[rev-vdW-DF2] CH3NHCH adsorbed on the Mo(110) surface: minimum adsorbate–surface C–Mo distance = 2.14 angstrom, minimum adsorbate–surface H–Mo distance = 2.05 angstrom, minimum adsorbate–surface N–Mo distance = 2.25 angstrom, longest C–H bond in the adsorbed species = 1.16 angstrom, longest C–N bond in the adsorbed species = 1.47 angstrom, adsorbate N–H bond length = 1.02 angstrom